First-principles data

- Zr₂HfMg₂ (I4/mmm, no. 139): r²SCAN calculated band gap 0.00 eV
- Ca₃Ni₃As₄O₁₆ (P2₁/c, no. 14): r2SCAN+U shifted to the HSE06 gap RI (long-wavelength limit) 1.76, electronic part of the relative permittivity (εel) 3.09, n at 589 nm 1.78, Δn (long-wavelength limit) 0.030, birefringence at 589 nm 0.031, Abbe number 44
- Ca2PtSi3 (Fmmm): r²SCAN DOS at the Fermi level (SOC included) 0.34 per eV per atom, spin-orbit-corrected cohesive energy E_coh 4.71 eV per atom
- PaCdKCl₆ (P-31c, no. 163): r2SCAN+rVV10 Pa–Cl nearest-neighbor distance 2.66 Å, Cd–Cl nearest-neighbor distance 2.91 Å, K–Cl nearest-neighbor distance 3.09 Å
- Mo₃Ti₄ (Cm, no. 8): r²SCAN Ti–Mo nearest-neighbor distance 2.58 Å, closest Mo–Mo contact distance 2.64 Å
- Au₄Pd₅Ti (C2/m, no. 12): r²SCAN imaginary dielectric function ε2 (interband only) at 0.5 eV 65, imaginary dielectric function ε2 (interband only) at 0.75 eV 66, imaginary dielectric function ε2 (interband only) at 1 eV 70, imaginary dielectric function ε2 (interband only) at 1.25 eV 56, imaginary dielectric function ε2 (interband only) at 1.5 eV 44, imaginary dielectric function ε2 (interband only) at 2 eV 23
- Ni₃Fe₅ (Fmmm, no. 69): r²SCAN reflectivity (450 nm) 57 %, reflectivity (550 nm) 60 %, reflectivity (633 nm) 60 %, reflectivity (650 nm) 60 %
- Cs2Li2VTe4 (C222): r2SCAN+rVV10 DOS at the Fermi level (SOC included) 0.18 per eV per atom
- Cu3ZnMn4O12 (Im-3): HSE06 max. abs. magnetic moment per Mn atom (within atomic spheres) 2.59 Bohr magnetons, max. abs. magnetic moment per Cu atom (within atomic spheres) 0.71 Bohr magnetons
- MgTiZnIn (Pmmm): r²SCAN ratio of absorption cross-section to particle volume for a small sphere suspended in water at wavelengths of 400 to 700 nm 14 μm²/μm³, ratio of absorption cross-section to particle volume for a small sphere suspended in water at wavelengths of 700 to 1350 nm 4.7 μm²/μm³
- PuAl₂Br₈ (C2/c, no. 15): r2SCAN+rVV10 Al–Br nearest-neighbor distance 2.25 Å, Pu–Br nearest-neighbor distance 3.03 Å
- YSe₂S (Cmcm, no. 63): r2SCAN+rVV10 density of states at the Fermi level 0.15 per eV per atom
- Rb6Ge2O7 (P21/c): r2SCAN shifted to the HSE06 gap RI (long-wavelength limit) 1.64, electronic part of the relative permittivity (εel) 2.68, n at 589 nm 1.66, Δn (long-wavelength limit) 0.012, birefringence at 589 nm 0.013, Abbe number 44
- InIrTi (C2/m, no. 12): r²SCAN In 5p PDOS per atom integrated over occupied states 2.1, occupied In 5p band center relative to the Fermi level -3.16 eV
- Au₄ZrSc₅ (P4/mmm, no. 123): r²SCAN calculated SOC-corrected band gap 0.00 eV
- Hf6FeSb2 (P-62m): r²SCAN logarithmic volume derivative of the magnetic moment 2.60, bulk modulus (K) 126 GPa
- Sr2Pd4AgGa3 (P-4m2): r²SCAN density of states at the Fermi level 0.47 per eV per atom
- Zn₄Co₃ (I4/mmm, no. 139): r²SCAN reflection dip wavelength λ_dip 400 nm, dip reflectivity R_dip 50 %
- CeNa₂CsI₆ (R3, no. 146): r2SCAN+U magnetic moment at the Ce site 1.03 Bohr magnetons
- BiSrBa₂N (P4/mmm, no. 123): r2SCAN+rVV10 E_f -1.03 eV per atom
- IrPdSe₄ (P2/m, no. 10): r2SCAN+rVV10 imaginary dielectric function ε2 (interband only) at 3 eV 11, imaginary dielectric function ε2 (interband only) at 5 eV 6.2
- Zn₂MgNa₂Se₄ (C2/m, no. 12): r²SCAN Zn 3d PDOS per atom integrated over occupied states 10, DOS-weighted average of E − E_VBM over occupied Zn 3d states -6.78 eV, Se 4p PDOS per atom integrated over occupied states 5.3, DOS-weighted average of E − E_VBM over occupied Se 4p states -2.22 eV
- MnCeO₄ (I-4m2, no. 119): r2SCAN+U average volume per atom 14.1 Å³/atom
- Ga₃Rh₄MgY₂ (P-4m2, no. 115): r²SCAN reflection dip wavelength λ_dip 510 nm, dip reflectivity R_dip 55 %
- sodium metagermanate (Na₂GeO₃) (Cmc2₁, no. 36): r²SCAN electron effective mass for density of states calculations 0.44 m0, effective conduction band density of states (300 K) 7.2e+18 cm⁻³, energy difference between the first and second conduction bands 3.70 eV, effective mass of holes 4.3 m0, effective hole mass for density of states calculations 7.9 m0, valence band effective density of states Nv at 300 K 5.6e+20 cm⁻³
- Li₅NI₂ (Immm, no. 71): r²SCAN G 14.5 GPa, Young modulus 36.3 GPa, negative ratio of transverse to axial strain 0.25, ρ_calc 3.08 g/cm3, bulk modulus (K) 24.0 GPa, A^U 0.96
- Sr2Pb2SmCu3O8 (P4/mmm): r²SCAN me* 0.91 m0
- SnRu₄Zr₃ (R-3m, no. 166): r²SCAN electron effective mass for density of states calculations 0.90 m0, effective conduction band density of states (300 K) 2.1e+19 cm⁻³, energy difference between the first and second conduction bands 0.03 eV, effective mass of holes 0.21 m0, effective hole mass for density of states calculations 0.64 m0, valence band effective density of states Nv at 300 K 1.3e+19 cm⁻³
- C₂₈H₂₆CuN₄O₁₀ (P-1, no. 2): r2SCAN+rVV10 N–Cu nearest-neighbor distance 1.97 Å
- Zn₂Pt₈Ti (C2/m, no. 12): r²SCAN density of states at the Fermi level 0.89 per eV per atom
- SnAl₂Ni₉ (P4/mmm, no. 123): r²SCAN E_f -0.32 eV per atom
- GePoO₄ (I4₁/amd, no. 141): r2SCAN shifted to the HSE06 gap RI (long-wavelength limit) 2.19, electronic part of the relative permittivity (εel) 4.79, n at 589 nm 2.26, Δn (long-wavelength limit) 0.066, birefringence at 589 nm 0.061, Abbe number 23